the reaction Al(CH3)2(Cp)* → Al(CH3)(Cp)* + CH3* on Al/Co-terminated CoAl(110) / optB88-vdW//rev-vdW-DF2 (remark: the same calculation in rev-vdW-DF2 missed its lab check; an adsorbate's ring lies on the surface, and has nearly left its metal; no saddle, as the path falls straight to the products; the top lies below the separated reactants or products) / energy of the highest point on the proposed path relative to the adsorbed reactant: -0.21 eV
elementary step Al(CH3)2Cl* → Al(CH3)2* + Cl* on Al3Sc(111) (Al/Sc termination, Sc precoverage 10.3 nm⁻²), 1.16 nm² surface supercell / r²SCAN+rVV10//rev-vdW-DF2 (remark: the same calculation in rev-vdW-DF2 missed its lab check on clean surfaces' barriers; the surface itself rearranges; may include the slab's own magnetism; the program warned about an electronic state; an adsorbed state may be short-lived; it may split as it lands; no saddle was found on the path) / energy of the highest point on the proposed path relative to the adsorbed reactant: 0.24 eV
the reaction TaCl5* → TaCl4* + Cl* on Si-terminated TaSi2(10-12) precovered with 6.5 CH3 per nm², 1.53 nm² cell / optB88-vdW//rev-vdW-DF2 (remark: the same calculation in rev-vdW-DF2 missed its lab check on clean surfaces' barriers; the surface itself rearranges; the layer rearranges into a higher form than its reference, and a lower one may exist; getting through the layer probably has a higher barrier; no saddle, and the path may rise further) / energy of the highest point on the proposed path relative to the adsorbed reactant: 0.87 eV / top of the proposed energy profile, with the gas-phase reactant as the zero of energy: 0.05 eV
reaction Ru(C6H6)(tmm)* → Ru(tmm)* + C6H6* on Ru(0001) precovered with 3.1 tmm per nm², 1.59 nm² cell, tmm: trimethylenemethane / rev-vdW-DF2 (remark: this method missed its lab check on clean surfaces' barriers; no saddle, and the path may rise further) / energy of the highest point on the proposed path relative to the adsorbed reactant: 4.58 eV / top of the proposed energy profile, with the gas-phase reactant as the zero of energy: 4.04 eV
reaction Al(C2H5)2(Cp)* → Al(C2H5)(Cp)* + C2H5* on Al-terminated Ni2Al3(10-11) / rev-vdW-DF2 (remark: this method missed its lab check; an adsorbate's ring lies on the surface, and has nearly left its metal; no saddle was found on the path) / energy of the highest point on the proposed path relative to the adsorbed reactant: 0.24 eV
the reaction MoO2Cl2* → MoO2Cl* + Cl* on Si-terminated tetragonal MoSi2(112) precovered with 4.8 Cl per nm², 1.24 nm² cell / r²SCAN+rVV10//rev-vdW-DF2 (remark: the same calculation in rev-vdW-DF2 missed its lab check on clean surfaces' barriers; the surface itself rearranges; the layer rearranges into a higher form than its reference, and a lower one may exist; no saddle, as the path falls straight to the products; the top lies below the separated reactants or products) / energy of the highest point on the proposed path relative to the adsorbed reactant: -0.16 eV / top of the proposed energy profile, with the gas-phase reactant as the zero of energy: -2.72 eV
Al(N(CH3)2)2(EtCp)* → Al(N(CH3)2)2* + (EtCp)* step on Al-terminated NiAl(100) / r²SCAN+rVV10//rev-vdW-DF2 (remark: the same calculation in rev-vdW-DF2 missed its lab check; an adsorbate's ring lies on the surface, and has nearly left its metal; the barrier may be far too high, as the path may not begin at the reactant's lowest pose; an earlier saddle may be higher; no saddle was found on the path) / energy of the highest point on the proposed path relative to the adsorbed reactant: 0.44 eV
the reaction PtCl2(CO)2* → PtCl(CO)2* + Cl* on Si-terminated PtSi(011) (axes b < a < c) precovered with 5.7 I per nm², 1.58 nm² cell / r²SCAN+rVV10//rev-vdW-DF2 (remark: the same calculation in rev-vdW-DF2 missed its lab check on clean surfaces' barriers; the surface itself rearranges; it may split as it lands; the barrier may be far too high, as the top wasn't joined to the reactant; no saddle, as the path falls straight to the products) / energy of the highest point on the proposed path relative to the adsorbed reactant: 0.73 eV
the reaction Cu(iPr-amd)* → Cu* + iPr-amd* on Al-terminated θ-CuAl2(001) precovered with 0.5 iPr-amd per nm², 1.83 nm² cell, iPr-amd: N,N'-diisopropylacetamidinate / optB88-vdW//rev-vdW-DF2 (remark: the same calculation in rev-vdW-DF2 missed its lab check on clean surfaces' barriers; the surface itself rearranges; the barrier may be far too high, as the top wasn't joined to the reactant; no saddle, as the path falls straight to the products) / energy of the highest point on the proposed path relative to the adsorbed reactant: 0.31 eV / top of the proposed energy profile, with the gas-phase reactant as the zero of energy: -4.14 eV
dissociation of adsorbed SiIN(C(CH3)(NCH(CH3)2))(CH(CH3)2) into adsorbed iPr-amd and adsorbed SiI on Co/Si-terminated CoSi2(110), iPr-amd: N,N'-diisopropylacetamidinate / r²SCAN+rVV10//rev-vdW-DF2 (remark: the same calculation in rev-vdW-DF2 missed its lab check; no saddle, as the path falls straight to the products) / energy of the highest point on the proposed path relative to the adsorbed reactant: 0.32 eV